Calculated properties

## CsLiSeO<sub>4</sub> (space group F-43m), neutral lithium-site vacancy, 56-atom cell, from the pure elements
r²SCAN results
ΔE<sub>f</sub>: 5.7 eV

## Hg2Zn6S5Se3 (space group R3m), neutral Se-on-S antisite (site 1 of 5), 48-atom cell, from the pure elements
PBEsol results
ΔE<sub>f</sub>: 0.1 eV

## HfPtNiZn (space group F-43m), neutral platinum-site vacancy, 32-atom cell, from the pure elements
r²SCAN results
ΔE<sub>f</sub>: 2.2 eV

## CrHg5O6 (space group C2/c), neutral Hg vacancy (site 2 of 3), 24-atom cell, from the pure elements
MS2 results
remark: doubtful: it includes the strain energy of another functional's geometry
ΔE<sub>f</sub>: 1.4 eV

## Mg<sub>2</sub>Pt<sub>5</sub>Sb (space group Pbam), neutral magnesium-on-antimony antisite, 32-atom cell, from the pure elements
AM05 results
remark: doubtful: it includes the strain energy of another functional's geometry
ΔE<sub>f</sub>: -0.8 eV

## Ba3Ti2InO9 (space group P-3m1), neutral O vacancy (next to 1 In and 1 Ti), 30-atom cell, from the pure elements
r²SCAN results
ΔE<sub>f</sub>: 0.2 eV

## Sr2MgAg4Ga3 (space group P-4m2), neutral Mg-on-Ag antisite (site 1 of 3), 30-atom cell, from the pure elements
PET-OMat-S (machine-learned potential) results
ΔE<sub>f</sub>: 0.0 eV

## Mg<sub>2</sub>BrI<sub>3</sub> (space group Pm), neutral iodine-site vacancy (site 1 of 3), 24-atom cell, from the pure elements
r2SCAN+D3(BJ) results
ΔE<sub>f</sub>: 3.8 eV